First-principles data

monoclinic TaXe₁₅N₁₆H₁₆O₄₈F₃₂ (Cm) by r2SCAN+D4 -> E_f -0.65 eV atom⁻¹
cadmium silicon diphosphide chalcopyrite, start: r²SCAN by G0W0@r2SCAN -> smallest direct quasiparticle gap from G0W0 on top of r2SCAN 2.12 eV, difference between the direct and fundamental band gaps (G0W0 from r2SCAN) 0.00 eV [experimental value: smallest direct gap 2.75 eV (chalcopyrite, 300 K, A, B, C transitions unresolved, electroreflectance)]